Calculated properties

formula, symmetry, system, theory, remark, result
alpha-quartz SiO2, P3221, "C on Si's site next to Hf on Si's site, charge 0, C1 symmetry", r2SCAN, the structure may be metastable in r2SCAN, mean C–O distance (defect C to 3 O neighbours) 1.381 Å; net spin magnetic moment 0 μB
alpha-Al2O3, R-3c, "C on Al's site next to Si on Al's site, charge 0, C3 symmetry", PBEsol at r2SCAN's lattice, -, mean C–O distance (defect C to 3 O neighbours) 1.495 Å; mean Si–O distance (defect Si to 3 O neighbours) 1.762 Å
ordered Hf0.5Zr0.5O2, Pc, "nearest-neighbor C(O)–Sr(Hf) pair, polar orthorhombic phase, Hf and Zr in alternate (001) planes, charge +4, at a 3-fold site of O, C1 symmetry", HSE06 at r2SCAN's lattice, the structure changed as it relaxed, mean C–O distance (defect C to 3 O neighbours) 1.273 Å
β-Ga2O3, C2/m, "C(O) center, charge +4, at a 4-fold site of Ga and a 3-fold site of O, C1 symmetry", RPBE at r2SCAN's lattice, further local modes may be missing, "mean bond length d_C–O from the defect C to its 3 nearest O atoms (80-atom host supercell, 1×1×1 k-mesh) 1.300 Å"